Calculated properties

Compound; Symmetry; Theory; Result
YNi₄ZnSn₂; R-3m, rhombohedral; DFT (r2SCAN); "unscreened Drude plasma energy 4.92 eV; lowest bare plasma energy over all polarisations 3.73 eV; lowest plasmon energy ħω_pl 13.63 eV; plasmonic FOM (−Re ε/Im ε) at 633 nm 0.47; solar absorptance α_s (opaque) 38 %; fraction of daylight transmitted by a 10-nm-thick film 37 %"
V₆IrGa; Pm-3, cubic; DFT (r2SCAN); "unscreened Drude plasma energy 3.08 eV; lowest plasmon energy ħω_pl 17.89 eV; plasmonic FOM (−Re ε/Im ε) at 633 nm 0.15; solar absorptance α_s (opaque) 34 %; fraction of daylight transmitted by a 10-nm-thick film 13 %; average interband ε₂ between 800 and 2500 nm 64"
HfCu₂Ga₂; P4/nmm, tetragonal; DFT (r2SCAN); "unscreened Drude plasma energy 5.09 eV; lowest bare plasma energy over all polarisations 4.82 eV; lowest plasmon energy ħω_pl 14.55 eV; solar absorptance α_s (opaque) 42 %; fraction of daylight transmitted by a 10-nm-thick film 29 %; hyperbolic bandwidth 0.00 eV"
AgGaSn; Cm, monoclinic; DFT (r2SCAN); "unscreened Drude plasma energy 7.30 eV; lowest bare plasma energy over all polarisations 6.31 eV; lowest plasmon energy ħω_pl 11.85 eV; plasmonic FOM (−Re ε/Im ε) at 633 nm 1.1; solar absorptance α_s (opaque) 19 %; fraction of daylight transmitted by a 10-nm-thick film 13 %"
ScZnAl₂; Ama2, orthorhombic; DFT (r2SCAN); "unscreened Drude plasma energy 4.63 eV; lowest bare plasma energy over all polarisations 4.56 eV; lowest plasmon energy ħω_pl 14.87 eV; plasmonic FOM (−Re ε/Im ε) at 633 nm 0.08; solar absorptance α_s (opaque) 39 %; fraction of daylight transmitted by a 10-nm-thick film 19 %"
ZrPdAl; P-62m; DFT (r2SCAN); "unscreened Drude plasma energy 2.79 eV; lowest bare plasma energy over all polarisations 1.11 eV; lowest plasmon energy ħω_pl 15.83 eV; solar absorptance α_s (opaque) 43 %; fraction of daylight transmitted by a 10-nm-thick film 18 %; hyperbolic bandwidth 0.24 eV"
YVB₄; Pbam, orthorhombic; DFT (r2SCAN); "unscreened Drude plasma energy 1.88 eV; lowest bare plasma energy over all polarisations 1.43 eV; lowest plasmon energy ħω_pl 19.98 eV; solar absorptance α_s (opaque) 51 %; fraction of daylight transmitted by a 10-nm-thick film 26 %; hyperbolic bandwidth 0.00 eV"
Ca₃Tl; Fm-3m, cubic; DFT (r2SCAN); "unscreened Drude plasma energy 3.31 eV; lowest plasmon energy ħω_pl 9.87 eV; plasmonic FOM (−Re ε/Im ε) at 633 nm 0.64; solar absorptance α_s (opaque) 37 %; fraction of daylight transmitted by a 10-nm-thick film 28 %; average interband ε₂ between 800 and 2500 nm 31"
La₂Mg₃Ag₄; Cmce, orthorhombic; DFT (r2SCAN); "unscreened Drude plasma energy 2.80 eV; lowest bare plasma energy over all polarisations 2.60 eV; lowest plasmon energy ħω_pl 10.12 eV; plasmonic FOM (−Re ε/Im ε) at 633 nm 0.90; solar absorptance α_s (opaque) 32 %; fraction of daylight transmitted by a 10-nm-thick film 33 %"
LaAu₂InGe; P4/nmm, tetragonal; DFT (r2SCAN); "unscreened Drude plasma energy 4.85 eV; lowest bare plasma energy over all polarisations 4.76 eV; lowest plasmon energy ħω_pl 12.29 eV; solar absorptance α_s (opaque) 44 %; fraction of daylight transmitted by a 10-nm-thick film 25 %; hyperbolic bandwidth 0.00 eV"
Mo₂Ga; I4/mmm, tetragonal; DFT (r2SCAN); "unscreened Drude plasma energy 5.10 eV; lowest bare plasma energy over all polarisations 4.85 eV; lowest plasmon energy ħω_pl 16.55 eV; solar absorptance α_s (opaque) 46 %; fraction of daylight transmitted by a 10-nm-thick film 16 %; hyperbolic bandwidth 0.00 eV"
Y₅Ni₂As; I4/mcm, tetragonal; DFT (r2SCAN); "unscreened Drude plasma energy 2.03 eV; lowest bare plasma energy over all polarisations 1.88 eV; lowest plasmon energy ħω_pl 13.81 eV; plasmonic FOM (−Re ε/Im ε) at 633 nm 0.06; solar absorptance α_s (opaque) 45 %; fraction of daylight transmitted by a 10-nm-thick film 32 %"
VSi; P2₁3, cubic; DFT (r2SCAN); "unscreened Drude plasma energy 3.62 eV; lowest plasmon energy ħω_pl 20.63 eV; solar absorptance α_s (opaque) 45 %; fraction of daylight transmitted by a 10-nm-thick film 24 %; average interband ε₂ between 800 and 2500 nm 34"
La₄BiNSe₂; Cmcm, orthorhombic; r²SCAN+rVV10; "unscreened Drude plasma energy 2.06 eV; lowest bare plasma energy over all polarisations 1.34 eV; lowest plasmon energy ħω_pl 11.70 eV; solar absorptance α_s (opaque) 65 %; fraction of daylight transmitted by a 10-nm-thick film 51 %; hyperbolic bandwidth 0.00 eV"
Sr₂AgGa₅; Cmcm, orthorhombic; DFT (r2SCAN); "unscreened Drude plasma energy 3.39 eV; lowest bare plasma energy over all polarisations 2.29 eV; lowest plasmon energy ħω_pl 12.05 eV; plasmonic FOM (−Re ε/Im ε) at 633 nm 0.08; solar absorptance α_s (opaque) 39 %; fraction of daylight transmitted by a 10-nm-thick film 21 %"
Cu₁₂Zn₃Ge; P4/mmm, tetragonal; DFT (r2SCAN); "unscreened Drude plasma energy 7.56 eV; lowest bare plasma energy over all polarisations 7.11 eV; lowest plasmon energy ħω_pl 12.91 eV; plasmonic FOM (−Re ε/Im ε) at 633 nm 2.4; solar absorptance α_s (opaque) 20 %; fraction of daylight transmitted by a 10-nm-thick film 42 %"
ScHfRu₂; Fm-3m, cubic; DFT (r2SCAN); "unscreened Drude plasma energy 6.12 eV; lowest plasmon energy ħω_pl 11.79 eV; solar absorptance α_s (opaque) 46 %; fraction of daylight transmitted by a 10-nm-thick film 26 %; average interband ε₂ between 800 and 2500 nm 13"
NiPtP; Pmn21; DFT (r2SCAN); "unscreened Drude plasma energy 3.73 eV; lowest bare plasma energy over all polarisations 3.24 eV; lowest plasmon energy ħω_pl 21.61 eV; solar absorptance α_s (opaque) 43 %; fraction of daylight transmitted by a 10-nm-thick film 26 %; hyperbolic bandwidth 0.00 eV"
Ir₂InGa₂; P4/mbm, tetragonal; DFT (r2SCAN); "unscreened Drude plasma energy 5.06 eV; lowest bare plasma energy over all polarisations 3.90 eV; lowest plasmon energy ħω_pl 15.93 eV; solar absorptance α_s (opaque) 40 %; fraction of daylight transmitted by a 10-nm-thick film 26 %; hyperbolic bandwidth 0.00 eV"
WRu₂Be; Fm-3m, cubic; DFT (r2SCAN); "unscreened Drude plasma energy 2.58 eV; lowest plasmon energy ħω_pl 16.71 eV; solar absorptance α_s (opaque) 44 %; fraction of daylight transmitted by a 10-nm-thick film 10 %; average interband ε₂ between 800 and 2500 nm 14"
TiNb₅C₆; C2/m, monoclinic; DFT (r2SCAN); "unscreened Drude plasma energy 6.32 eV; lowest bare plasma energy over all polarisations 5.99 eV; lowest plasmon energy ħω_pl 23.53 eV; solar absorptance α_s (opaque) 41 %; fraction of daylight transmitted by a 10-nm-thick film 42 %; hyperbolic bandwidth 0.00 eV"
HfRuAl; P-62m, hexagonal; DFT (r2SCAN); "unscreened Drude plasma energy 3.40 eV; lowest bare plasma energy over all polarisations 3.23 eV; lowest plasmon energy ħω_pl 18.15 eV; solar absorptance α_s (opaque) 46 %; fraction of daylight transmitted by a 10-nm-thick film 21 %; hyperbolic bandwidth 0.00 eV"
MoRu₅; Cm, monoclinic; DFT (r2SCAN); "unscreened Drude plasma energy 6.50 eV; lowest bare plasma energy over all polarisations 5.52 eV; lowest plasmon energy ħω_pl 10.82 eV; solar absorptance α_s (opaque) 29 %; fraction of daylight transmitted by a 10-nm-thick film 7 %; hyperbolic bandwidth 0.00 eV"
Hf₃MnIr₂; P4/mmm, tetragonal; DFT (r2SCAN); "unscreened Drude plasma energy 5.18 eV; lowest bare plasma energy over all polarisations 3.25 eV; lowest plasmon energy ħω_pl 15.91 eV; solar absorptance α_s (opaque) 45 %; fraction of daylight transmitted by a 10-nm-thick film 23 %; hyperbolic bandwidth 0.00 eV"
Mg4Ta3NbN8; R-3m; DFT (r2SCAN); "unscreened Drude plasma energy 5.23 eV; lowest bare plasma energy over all polarisations 2.67 eV; lowest plasmon energy ħω_pl 2.13 eV; transparency window width above the plasmon energy 0.37 eV; solar absorptance α_s (opaque) 48 %; fraction of daylight transmitted by a 10-nm-thick film 91 %"
La₂Sc₂CSb₂; I4/mmm, tetragonal; DFT (r2SCAN); "unscreened Drude plasma energy 2.55 eV; lowest bare plasma energy over all polarisations 2.21 eV; lowest plasmon energy ħω_pl 14.35 eV; solar absorptance α_s (opaque) 60 %; fraction of daylight transmitted by a 10-nm-thick film 41 %; hyperbolic bandwidth 0.00 eV"
Y2AgAu3Al4; P-4m2; DFT (r2SCAN); "unscreened Drude plasma energy 5.40 eV; lowest bare plasma energy over all polarisations 4.51 eV; lowest plasmon energy ħω_pl 12.27 eV; plasmonic FOM (−Re ε/Im ε) at 633 nm 0.52; solar absorptance α_s (opaque) 38 %; fraction of daylight transmitted by a 10-nm-thick film 40 %"
VIrAl₂; P4/mmm, tetragonal; DFT (r2SCAN); "unscreened Drude plasma energy 2.75 eV; lowest bare plasma energy over all polarisations 2.04 eV; lowest plasmon energy ħω_pl 21.66 eV; solar absorptance α_s (opaque) 47 %; fraction of daylight transmitted by a 10-nm-thick film 21 %; hyperbolic bandwidth 0.04 eV"
Ca₅Pt₃; I4/mcm, tetragonal; DFT (r2SCAN); "unscreened Drude plasma energy 2.66 eV; lowest bare plasma energy over all polarisations 2.52 eV; lowest plasmon energy ħω_pl 8.09 eV; plasmonic FOM (−Re ε/Im ε) at 633 nm 0.56; solar absorptance α_s (opaque) 45 %; fraction of daylight transmitted by a 10-nm-thick film 41 %"
AgNb₂Te₄; Pm, monoclinic; r²SCAN+rVV10; "unscreened Drude plasma energy 1.91 eV; lowest bare plasma energy over all polarisations 1.21 eV; lowest plasmon energy ħω_pl 17.56 eV; solar absorptance α_s (opaque) 60 %; fraction of daylight transmitted by a 10-nm-thick film 40 %; hyperbolic bandwidth 0.00 eV"
NbV₃Ga₂C₂; P3m1, trigonal; DFT (r2SCAN); "unscreened Drude plasma energy 3.84 eV; lowest bare plasma energy over all polarisations 2.41 eV; lowest plasmon energy ħω_pl 18.59 eV; solar absorptance α_s (opaque) 47 %; fraction of daylight transmitted by a 10-nm-thick film 21 %; hyperbolic bandwidth 0.00 eV"
Ta₄GeC₂Sb; P-6m2, hexagonal; DFT (r2SCAN); "unscreened Drude plasma energy 4.63 eV; lowest bare plasma energy over all polarisations 4.30 eV; lowest plasmon energy ħω_pl 21.12 eV; plasmonic FOM (−Re ε/Im ε) at 633 nm 0.10; solar absorptance α_s (opaque) 43 %; fraction of daylight transmitted by a 10-nm-thick film 24 %"